{"formula": "Sc3PtC", "sg": "Pm-3m", "xc": "r²SCAN", "magnetization M [Bohr magnetons per atom]": 0.0}